{"compound": "α-cristobalite SiO2(101) with 4.9 single silanols per nm²", "system": "surface O atom (bonded to Si, and to Si of the adsorbate; 0.1 Å above the adsorbate-free surface's top heavy atom) beside the adsorbed product of the step O-H* + Si2H6 → O-SiH3* + SiH4, coverage 0.61 per nm²", "method": "r2SCAN ΔSCF on r2SCAN+rVV10 geometries", "remark": "its lab check passed, but had no case like this; the product may have lower forms", "core-level O 1s binding energy (from the vacuum level of the adsorbate-free surface, calibrated to one measured line) [eV]": 537.97, "core-level O 1s binding-energy shift (relative to the substrate's own line) [eV]": 0.00, "initial-state part of the O 1s shift (relative to the substrate's own line) [eV]": -0.15, "final-state (screening) part of the O 1s shift (relative to the substrate's own line) [eV]": 0.15}